## LiBaAs (space group P-6m2)
GW (G0W0@PBEsol) results
calculated band gap E_g: 1.05 eV

## 15R-ZnS, at a pressure of 3 GPa
HSE06 results
calculated band gap E_g: 3.67 eV
observed: ZnS (zincblende, F-43m) at ambient pressure: band gap = 3.8 eV (direct)

## ordered Ba0.5Sr0.5ZrO3 (space group I-42m)
HSE06@PBE results
calculated band gap E_g: 5.33 eV

## thortveitite-type In2Ge2O7 (space group C2/m)
HSE06@PBE results
calculated band gap E_g: 3.44 eV
observed: band gap = 4.43 eV

## SnReSe4 (space group P2/m)
GGA-PBE results
calculated band gap E_g: 0.00 eV

## SrTiO3 (space group Pm-3m), at the lattice parameters of SrHfO3
GGA-PBE results
calculated band gap E_g: 1.52 eV
observed: unstrained SrTiO3 (cubic perovskite, Pm-3m): band gap = 3.2 eV

## W2CoNi (space group Pmmm)
LDA results
calculated band gap E_g: 0.00 eV

## Ga2Se2Te, two-dimensional (2D) nanosheet
r²SCAN results
calculated band gap E_g: 0.00 eV

## PbSnBr6 (space group P312)
GW (G0W0@PBE) results
calculated band gap E_g: 3.21 eV

## ordered WSe1.25Te0.75 (space group P3m1), under uniaxial strain of -1.5% in the [1-100] direction
HSE06 results
calculated band gap E_g: 1.05 eV

## CoRuGeSi (space group P21), at the lattice parameters of CoNiGeSi
LDA results
calculated band gap E_g: 0.00 eV

## cubic PbZrO3
HSE06 results
calculated band gap E_g: 3.48 eV

## InGa5N6 (space group Cm), biaxially strained by +0.5% in the (001) plane
GGA-PBEsol results
calculated band gap E_g: 1.22 eV

## ordered Ta0.5Nb0.5P (space group Pc), biaxially strained by +1% in the (001) plane
GGA-PBEsol results
calculated band gap E_g: 0.00 eV

## Ga2AlP3 (space group C222), +3% biaxial strain in (010), no Poisson relaxation
r²SCAN results
calculated band gap E_g: 1.72 eV

## wurtzite InSb
B3LYP results
remark: doubtful: the run may have ended in a false, metastable or unconverged electronic or spin state
calculated band gap E_g: 0.47 eV
observed: InSb (sphalerite, F-43m): band gap = 0.18 eV (at Γ)

## ordered In0.5Ga0.25Al0.25As (space group Pmm2), [100]–[001] shear strain: +3.6%
HSE06 results
calculated band gap E_g: 0.74 eV

## θ-Al2O3, at a pressure of 7.5 GPa
HSE06@PBE results
calculated band gap E_g: 6.72 eV
observed: Al2O3 (θ, C2/m) at ambient pressure: band gap = 7.4 eV

## HfZrO4 (space group Cmmm), +1.5% biaxial strain in the (001) plane
LDA results
calculated band gap E_g: 3.46 eV

## ZnAu2SiS4, two-dimensional (2D) nanosheet
GGA-PBE results
calculated band gap E_g: 1.67 eV

## Ge3Si13 (space group Cm), +2% uniaxial strain along [100]
GFN1-xTB (tight binding) results
calculated band gap E_g: 0.35 eV

## WReS2Se2 (space group Pm), biaxially strained by +4.5% in the (001) plane
r²SCAN results
calculated band gap E_g: 0.00 eV

## ordered Ge0.5Si0.5N (space group R3m), biaxially strained by +2% in the (0001) plane
HSE06@PBE results
calculated band gap E_g: 2.55 eV

## PbSnI6 (space group R3), under uniaxial strain of -1.6% in the [11-20] direction
PBE0@PBE results
calculated band gap E_g: 2.01 eV

## Cs2MgH2F2 (space group I4/mmm), under uniaxial strain of -1.5% in the [001] direction
GGA-PBE results
calculated band gap E_g: 3.89 eV

## TaNbO5 (space group Cmmm)
PBE0@PBE results
calculated band gap E_g: 3.80 eV

## PbSi3C3Sn (space group P3m1)
GGA-PBE results
calculated band gap E_g: 0.00 eV

## NaMgGa2Ge2 (space group P3m1)
GGA-PBE results
calculated band gap E_g: 0.00 eV

## Pb4PtO6 (space group R-3c)
r²SCAN results
calculated band gap E_g: 0.60 eV

## rock-salt YN
LAK results
calculated band gap E_g: 0.82 eV
observed: band gap = 1.5 eV

## Ni3Al2 (space group P4/mmm), biaxially strained by +1.5% in the (001) plane
GGA-PBEsol results
calculated band gap E_g: 0.00 eV

## ordered InSb0.5P0.5 (space group P-4m2)
r2SCAN+D3(BJ)-ATM results
remark: doubtful: the gap is so narrow that the bands may be crossed or inverted
calculated band gap E_g: 0.12 eV